Simulation summary

Crystal  Space group  System  experiment  Functional  Enthalpy of formation [eV per atom]
gallium tungsten chloride (GaWCl8)  Cmcm  -  -  r2SCAN+U+rVV10  -1.09
RhPtZn2 intermetallic  Fm-3m  -  -  GGA-PBE  -0.51
B2O3  I213  -  B2O3 (α (hexagonal), P3121): formation enthalpy = -1272.8 kJ/mol (single crystal)  HSE  -2.48
titanium palladium germanide (TiPdGe)  Pnma  -  -  r²SCAN  -0.73
rubidium hafnium fluoride (Rb2HfF6)  P-3m1  -  -  PBE0  -3.58
LiBaInP2  Pmc21  -  -  GGA-PBE  -0.74
barium manganese nitride (Ba4Mn3N6)  Pbcn  -  -  r²SCAN  -0.83
Hf2B2O7  C2/m  -  -  GGA-PBE  -2.86
ZrAlGe2N5  R3m  -  -  r²SCAN  -0.79
strontium hafnium oxide (SrHfO3)  P4mm  -  SrHfO3 (monoclinic): formation enthalpy = -3.6972 eV/atom (298 K)  PBE0  -3.44
Ta6NiGe  Pm-3  no spin  -  r²SCAN  -0.08
RbEuAs2O7  P1  -  -  r²SCAN  -1.97
lithium nickel fluoride (Li3Ni2F10)  P2  -  -  r2SCAN+U  -2.29
protactinium uranium antimonide (PaU3Sb5)  P63/mcm  -  -  r2SCAN+rVV10  -0.64
lithium niobium oxide (LiNb3O6)  Immm  -  -  r2SCAN+D4  -2.71
HfLuN2Cl  P3m1  -  -  r2SCAN+rVV10  -2.14